Computed values

- RuCuAl₄ (space group No. 166), (112̄0)-oriented surface, 6.1 Å thick: DFT (PBE) (remark: doubtful: it includes the strain energy of another functional's geometry) specific surface energy 1.37 J m-2
- ordered NiGe₀.₅Si₀.₅ (space group No. 11), (001)-oriented surface, 17.3 Å thick: r2SCAN meta-GGA (remark: doubtful: it includes the strain energy of another functional's geometry) specific surface energy 1.53 J m-2
- Li₂TaNbO₆ (space group No. 148), (112̄0)-oriented surface, 10.4 Å thick: MACE-MPA-0+D3(BJ) (machine-learned potential) specific surface energy 1.23 J m-2
- Li₂Mg (space group No. 63), (100)-oriented surface, 4.9 Å thick: DFT (PBEsol) (remark: doubtful: it includes the strain energy of another functional's geometry) specific surface energy 0.51 J m-2
- NbRu2Ti (space group Fm-3m), (110) surface, 8.7 Å film: SevenNet-0 (machine-learned potential) specific surface energy 1.32 J m-2
- CrB-type CaSi, (001)-oriented surface, 9.7 Å thick: r2SCAN+D3(BJ) (remark: doubtful: it includes the strain energy of another functional's geometry) specific surface energy 0.97 J m-2
- zinc blende ZnS (space group No. 216), (110)-oriented surface, 5.7 Å thick: WC (remark: doubtful: it includes the strain energy of another functional's geometry) specific surface energy 0.55 J m-2
- PtPd2 (space group I4/mmm), (001) surface, 5.9 Å film: DFT (PBEsol) (remark: doubtful: it includes the strain energy of another functional's geometry) specific surface energy 1.94 J m-2